Within DFT (r2SCAN), Cr5Al8 in R3m is found to have a maximum ρλ over the transport axes of 58.2 ×10⁻¹⁶ Ω m² and a spin polarization of the current of -54 %.